BEEF-vdW on rescaled rev-vdW-DF2 geometries predicts that a layer of atomic O on stepped Ir(211) (oxygen coverage 5.5 nm⁻²) (remark: the same calculation in rev-vdW-DF2 missed its lab check on pure metals) has a mean adsorption energy per O atom (O taken from gaseous H2O minus H2, negative if exothermic) of 0.45 eV. rev-vdW-DF2 gives an atomic O overlayer on Ru(10-10) (oxygen coverage 10.1 nm⁻²) (remark: this method missed its lab check on pure metals) a mean adsorption energy per O atom (O taken from gaseous H2O minus H2, negative if exothermic) of -0.20 eV.